Calculated properties

Compound	Symmetry	Theory	Result
CuSb(PO4)2	No. 11	r²SCAN shifted to the HSE06 gap	static refractive index n(0) 3.16; electronic dielectric constant 10.0; long-wavelength birefringence 2.321; birefringence at a wavelength of 589 nm 1.582; photon energy hν at the 1 per micron onset of direct absorption 1.06 eV; calculated excess of the optical onset over the energy gap 0.06 eV
C26H24Cl6N2O2Pt	P-1	r²SCAN+rVV10 shifted to the HSE06 gap	static refractive index n(0) 1.96; electronic dielectric constant 3.86; index of refraction n for 589 nm light 2.08; long-wavelength birefringence 0.453; birefringence at a wavelength of 589 nm 0.564; νd 9.3
C12H18O4	No. 2	r²SCAN+rVV10 shifted to the HSE06 gap	static refractive index n(0) 1.59; electronic dielectric constant 2.53; index of refraction n for 589 nm light 1.60; long-wavelength birefringence 0.053; birefringence at a wavelength of 589 nm 0.055; νd 67
CuMg2F6	No. 64	r²SCAN shifted to the HSE06 gap	static refractive index n(0) 1.44; electronic dielectric constant 2.06; index of refraction n for 589 nm light 1.44; long-wavelength birefringence 0.026; birefringence at a wavelength of 589 nm 0.028; νd 99